{"compound": "WPBr", "system": "2D slab", "method": "DFT (PBE)", "remark": "without LO-TO splitting", "top zone-centre optical mode [cm-1]": 313}
{"compound": "SnCdS2", "space_group": "P4/mmm", "system": "+3% uniaxial strain along [100]", "method": "PET-OMAD-S (machine-learned potential)", "remark": "without LO-TO splitting", "top zone-centre optical mode [cm-1]": 202}
{"compound": "Y4AlN5", "space_group": "R-3m", "method": "PET-MAD-S 1.6 (machine-learned potential)", "remark": "without LO-TO splitting", "top zone-centre optical mode [cm-1]": 617}
{"compound": "Ca2TiSnO6", "space_group": "I4/m", "method": "DFT-LDA", "remark": "without LO-TO splitting", "top zone-centre optical mode [cm-1]": 822}
{"compound": "half-Heusler LiZnAs", "space_group": "F-43m", "method": "CHGNet 0.3.0 (machine-learned potential)", "remark": "without LO-TO splitting", "top zone-centre optical mode [cm-1]": 263}
{"compound": "rock-salt SnSb", "space_group": "Fm-3m", "system": "biaxially strained by +0.8% in the (001) plane", "method": "DFT (PBEsol)", "remark": "without LO-TO splitting", "top zone-centre optical mode [cm-1]": 95}
{"compound": "Bi4SbO4I", "space_group": "C2/m", "method": "MACE-MPA-0 (machine-learned potential)", "remark": "without LO-TO splitting", "top zone-centre optical mode [cm-1]": 435}
{"compound": "cubic TaC", "system": "biaxially strained by -2.4% in the (001) plane", "method": "DFT (PBEsol)", "remark": "without LO-TO splitting", "top zone-centre optical mode [cm-1]": 649}
{"compound": "SiGe7", "space_group": "P3m1", "system": "-3% uniaxial strain along [0001]", "method": "DFT-LDA", "remark": "without LO-TO splitting", "top zone-centre optical mode [cm-1]": 408}
{"compound": "L10 NiZn", "space_group": "P4/mmm", "system": "biaxially strained by +2% in the (001) plane", "method": "DFT (PBE)", "remark": "without LO-TO splitting", "top zone-centre optical mode [cm-1]": 244}
{"compound": "ZrPI", "system": "2D slab", "method": "DFT (PBEsol)", "remark": "without LO-TO splitting", "top zone-centre optical mode [cm-1]": 323}
{"compound": "WS2", "system": "sheet, +1.6% biaxial strain in its plane", "method": "r2SCAN meta-GGA", "remark": "without LO-TO splitting", "top zone-centre optical mode [cm-1]": 429}
{"compound": "AlBNAs", "space_group": "R3m", "system": "-0.75% biaxial strain in the (0001) plane", "method": "CHGNet 0.3.0 (machine-learned potential)", "remark": "without LO-TO splitting", "top zone-centre optical mode [cm-1]": 624}
{"compound": "YGa3Al4N8", "space_group": "Pm", "method": "PET-MAD-S 1.6 (machine-learned potential)", "remark": "without LO-TO splitting", "top zone-centre optical mode [cm-1]": 816}
{"compound": "MoTe2", "system": "2D slab, biaxial in-plane strain ε = +2.4%", "method": "rSCAN", "remark": "without LO-TO splitting", "top zone-centre optical mode [cm-1]": 289}
{"compound": "rock-salt InTe", "system": "biaxially strained by -3.6% in the (001) plane", "method": "PET-OMat-S (machine-learned potential)", "remark": "without LO-TO splitting", "top zone-centre optical mode [cm-1]": 109}
{"compound": "PdHf2", "space_group": "Fm-3m", "method": "PET-MAD-S 1.6 (machine-learned potential)", "remark": "without LO-TO splitting", "top zone-centre optical mode [cm-1]": 165}
{"compound": "LaOI", "space_group": "P4/nmm", "method": "PBE+D3(BJ)", "remark": "without LO-TO splitting", "top zone-centre optical mode [cm-1]": 446}
{"compound": "TaNbP2", "space_group": "P-6m2", "method": "r2SCAN meta-GGA", "remark": "without LO-TO splitting", "top zone-centre optical mode [cm-1]": 398}
{"compound": "TaSe2", "system": "2D slab, biaxial in-plane strain ε = -1%", "method": "DFT (PBE)", "remark": "without LO-TO splitting", "top zone-centre optical mode [cm-1]": 254}
{"compound": "ZrN", "space_group": "F-43m", "method": "SevenNet-0 (machine-learned potential)", "remark": "without LO-TO splitting", "top zone-centre optical mode [cm-1]": 278}
{"compound": "TiN", "system": "-0.5% strain applied along the [001] axis", "method": "DFT-LDA", "remark": "without LO-TO splitting", "top zone-centre optical mode [cm-1]": 568}
{"compound": "SnSi3O8", "space_group": "P-4m2", "method": "rigid-ion Morse (force field)", "remark": "without LO-TO splitting", "top zone-centre optical mode [cm-1]": 1081}
{"compound": "CaPbPt3O8", "space_group": "R3m", "method": "SevenNet-0 (machine-learned potential)", "remark": "without LO-TO splitting", "top zone-centre optical mode [cm-1]": 549}
{"compound": "CdSnMgO3", "space_group": "Pmm2", "method": "MACE-MPA-0 (machine-learned potential)", "remark": "without LO-TO splitting", "top zone-centre optical mode [cm-1]": 632}
{"compound": "B2 PdAl", "space_group": "Pm-3m", "system": "+0.5% biaxial strain in the (110) plane", "method": "MEAM (force field)", "remark": "without LO-TO splitting", "top zone-centre optical mode [cm-1]": 260}
{"compound": "HfO2", "space_group": "P42/nmc", "system": "at 2 GPa", "method": "MACE-MPA-0+D3(BJ) (machine-learned potential)", "remark": "without LO-TO splitting", "top zone-centre optical mode [cm-1]": 674, "experiment": "HfO2 (monoclinic, P21/c) at ambient pressure: highest zone-centre phonon = 774 cm⁻¹ (highest Raman-active mode, Raman spectroscopy)"}
{"compound": "Hg4SeTe3", "space_group": "R3m", "method": "MACE-MPA-0+D3(BJ) (machine-learned potential)", "remark": "without LO-TO splitting", "top zone-centre optical mode [cm-1]": 154}
{"compound": "Li2InSn", "space_group": "Fm-3m", "system": "on the lattice of Li2InPb", "method": "SevenNet-l3i5 (machine-learned potential)", "remark": "without LO-TO splitting", "top zone-centre optical mode [cm-1]": 218}
{"compound": "SrCaHf2O6", "space_group": "P4mm", "method": "MACE-MPA-0+D3(BJ) (machine-learned potential)", "remark": "without LO-TO splitting", "top zone-centre optical mode [cm-1]": 812}
{"compound": "Hf2SnO6", "space_group": "P-3m1", "system": "P = 5 GPa", "method": "DFT (PBEsol)", "remark": "without LO-TO splitting", "top zone-centre optical mode [cm-1]": 609}
{"compound": "Mg3BiPAs2", "space_group": "P-6m2", "system": "P = 0.5 GPa", "method": "DFT (PBEsol)", "remark": "without LO-TO splitting", "top zone-centre optical mode [cm-1]": 415}